CoMnAs2 (Pmn21, no. 31) (4 GPa) was studied in GGA-PBE, where its d_max from Co to its first coordination shell equals 2.887 Å and its volume change equals -2.840 %. CrPt2CoO4 (P-1) (+2.4% biaxial strain in the (010) plane) was studied in GGA-PBEsol, where its d_max from Co to its first coordination shell equals 1.927 Å and its lattice strain Δd/d0 of the (010) planes equals -2.587 %. Within GGA-PBE, Ir5CoAl6 (Cmmm, no. 65) is found to have a d_max from Co to its first coordination shell of 2.566 Å. Within GGA-PBEsol, Fe14CoNi (Cmmm) (+1% biaxial strain in the (001) plane) is found to have a d_max from Co to its first coordination shell of 2.449 Å and a lattice strain Δd/d0 of the (001) planes of -0.708 %. IrCoNi2Si4 (Pm, no. 6) ((001) in-plane biaxial strain of +1.2%) was studied in GGA-PBEsol, where its d_max from Co to its first coordination shell equals 2.753 Å and its lattice strain Δd/d0 of the (001) planes equals -1.186 %. Within r²SCAN, CoNiPAs (Pmm2, no. 25) (8 GPa) is found to have a d_max from Co to its first coordination shell of 2.536 Å and a volume change of -4.033 %. CoZnSiO4 (Imma) (-1% biaxial strain in the (100) plane) was studied in GGA-PBEsol, where its d_max from Co to its first coordination shell equals 1.985 Å and its lattice strain Δd/d0 of the (100) planes equals 0.758 %. SrCo2O3 (Cmmm, no. 65) was studied in GGA-PBE, where its d_max from Co to its first coordination shell equals 1.921 Å.